Formula; Space group; System; Method; Remark; Result
Bi14GeTcAs8S12; P3m1, trigonal; -; r2SCAN+rVV10; -; "density 7.31 g/cm³; energy above competing phases 112 meV/atom; cohesive energy 3.18 eV/atom"
Rb31Ga(BF4)2Br24Cl6; R3m; -; r2SCAN+rVV10; -; energy above competing phases 23 meV/atom
Au3NbTe4; P-43m, cubic; (111) facet; r2SCAN+rVV10; may be polar; surface energy 0.58 J/m2
AgHgAl; P-3m1, trigonal; -; DFT-r2SCAN; -; volume 18.9 Å³/atom
Cu3VTe4; P-43m; -; r2SCANh; -; energy of formation -0.35 eV/atom
Sc4Os3In; Cmmm, orthorhombic; -; DFT-r2SCAN; -; energy of formation -0.49 eV/atom
Cd31CmAsTe23S8; Cm; -; DFT-HSE06; -; calculated band gap 1.39 eV
Mo2Se3S; R3m, rhombohedral; -; DFT-r2SCAN; -; net moment 0.00 μB/atom
Pt3In5; R-3m, rhombohedral; -; DFT-r2SCAN; -; "shear modulus 35 GPa; Young's modulus 95 GPa"
Tl4TiO4; I41/a; -; r2SCAN+rVV10; -; net moment 0.00 μB/atom
LiBeB5As; C2/m; -; r2SCAN+rVV10; -; energy of formation -0.23 eV/atom
Zn21NiIn2Te24; Pm; -; DFT-r2SCAN; -; net moment 0.00 μB/atom